We ran r2SCAN on InAs:Te (F-43m, N_Te = 6.6×10²⁰ cm⁻³, 3.7% of As sites) (periodic array of neutral dopants, at the undoped r2SCAN+rVV10 lattice, no spin-orbit coupling) (remark: not checked against measurements) and found that its free-electron count per dopant is 1.
When Si3Ge (P-4m2) doped with antimony to 7.5×10²⁰ cm⁻³ (6.25% of the germanium sites) (ordered alloy, periodic array of neutral dopants, at the undoped r2SCAN lattice, no spin-orbit coupling) is calculated with LAK on r2SCAN geometries (remark: not checked against measurements), the free-electron count per dopant is 1.
We ran r2SCAN on GaAs:Si (F-43m, N_Si = 6.9×10²⁰ cm⁻³, 3.12% of Ga sites) (periodic array of neutral dopants, at the undoped r2SCAN lattice, no spin-orbit coupling) (remark: not checked against measurements) and found that its free-electron count per dopant is 1.
We ran TASK on r2SCAN geometries on Si3Ge (P-4m2) doped with arsenic to 7.5×10²⁰ cm⁻³ (6.25% of the germanium sites) (ordered alloy, periodic array of neutral dopants, at the undoped r2SCAN lattice, no spin-orbit coupling) (remark: not checked against measurements) and found that its free-electron count per dopant is 1.
When Nb-doped InGaZnO4 (R3m, 11.1% of Ga sites substituted, 1.4×10²¹ cm⁻³) (crystal with Ga and Zn in separate layers, periodic array of neutral dopants, at the undoped r2SCAN lattice, site symmetry m, no spin-orbit coupling) is calculated with HSE06 on r2SCAN geometries (remark: not checked against measurements; another form is close in energy, and other methods may prefer it; one dopant per cell can't show mixed charge states), the free-electron count per dopant is 1.
We ran LAK on r2SCAN geometries on Si-doped InGaZnO4 (R3m, 11.1% of In sites substituted, 1.4×10²¹ cm⁻³) (crystal with Ga and Zn in separate layers, periodic array of neutral dopants, at the undoped r2SCAN lattice, no spin-orbit coupling) (remark: not checked against measurements) and found that its free-electron count per dopant is 1.
When Sb-doped ZnO (P63mc, 2.08% of Zn sites substituted, 8.8×10²⁰ cm⁻³) (periodic array of neutral dopants, at the undoped r2SCAN lattice, site symmetry 3m, no spin-orbit coupling) is calculated with TASK on r2SCAN geometries (remark: not checked against measurements; another form is close in energy, and other methods may prefer it; one dopant per cell can't show mixed charge states), the free-electron count per dopant is 1.
When β-Ga2O3 (C2/m) with W on 2.5% of the Ga sites (9.5×10²⁰ cm⁻³) (periodic array of neutral dopants, site beside 6 O, at the undoped r2SCAN lattice, no spin-orbit coupling) is calculated with r2SCAN (remark: not checked against measurements; one dopant per cell can't show mixed charge states; dopant states pin the Fermi level, so the carrier count is an estimate), the free-electron count per dopant is 0.20.
When ZnO (P63mc) with In on 2.08% of the Zn sites (8.8×10²⁰ cm⁻³) (periodic array of neutral dopants, at the undoped r2SCAN lattice, no spin-orbit coupling) is calculated with LAK on r2SCAN geometries (remark: not checked against measurements), the free-electron count per dopant is 1.
We ran LAK on r2SCAN geometries on monoclinic β-Ga2O3 (C2/m) with 2.5% of the Ga atoms replaced by Hf (9.5×10²⁰ cm⁻³) (periodic array of neutral dopants, site beside 6 O, at the undoped r2SCAN lattice, no spin-orbit coupling) (remark: not checked against measurements) and found that its free-electron count per dopant is 1.
We ran TASK on r2SCAN geometries on Sb-doped 3C-SiC (F-43m, 7.6×10²⁰ cm⁻³, 1.56% of C sites substituted) (periodic array of neutral dopants, at the undoped r2SCAN lattice, no spin-orbit coupling) (remark: not checked against measurements) and found that its free-electron count per dopant is 1.
When Hf-doped InGaZnO4 (R3m, 25% of Zn sites substituted, 3.1×10²¹ cm⁻³) (crystal with Ga and Zn in separate layers, periodic array of neutral dopants, at the undoped r2SCAN lattice, no spin-orbit coupling) is calculated with HSE06 on r2SCAN geometries (remark: not checked against measurements), the free-electron count per dopant is 2 and the calculated energy gap of the pure host crystal is 2.996 eV.